Calculated properties

| Formula | Space group | Case | Functional | Result |
|---|---|---|---|---|
| Cu₂InAlS₄ (copper indium aluminum sulfide) | I-4 | at T = 300 K | DFT-r2SCAN | lattice thermal conductivity 6.3 W/(m K); isotopically pure lattice thermal conductivity 6.3 W/(m K); lattice thermal conductivity in 100 nm grains 2.6 W/(m K); lattice thermal diffusivity 3.3 mm²/s; isochoric heat capacity 1.87 MJ/(m³ K); heat capacity weighted anharmonic linewidth percent of frequency 3.6 |
| CsAsOF₄ | P2₁/c | at T = 300 K | DFT-r2SCAN | lattice thermal conductivity (a) 0.47 W/(m K); lattice thermal conductivity (b) 0.56 W/(m K); lattice thermal conductivity (c) 0.53 W/(m K) |